Simulation summary

Crystal, Case, Functional, Remark, Defect formation energy in charge state 0 [eV]
interstitial C near the Si(001)/Si4O5N2 interface, "0.7 Å into the Si from interface 2, bonded to 1 H + 3 Si at charge +2, bonded to 3 Si at charge -2, Fermi level at the VBM of Si, against graphite", HISS, one site in one model; not checked against measurements, 2.18